Calculated properties

wurtzite CuCl (P63mc) by PBE+D3 => mean electron effective mass 0.23 electron masses [experiment: CuCl (zinc blende, F-43m): electron mass = 0.42 m_e]
RbPbI2Br (P4/mmm), at 3 GPa by PBE+D3 => mean electron effective mass 0.09 electron masses
ZrGeO₄ (P4̄m2) by SCAN (remark: doubtful) => hole mass (harmonic mean over directions) 1.543 m_e
CdZn3O4 (R3m), -1.5% biaxial strain in the (0001) plane by DFT (PBEsol) => lattice constant a 3.236 Å, lattice constant c 33.37 Å, density 6.134 g/cm³, mean distance to the nearest neighbour 1.978 Å, shortest distance from O to its first shell of neighbours 1.931 Å, longest distance from O to its first shell of neighbours 2.186 Å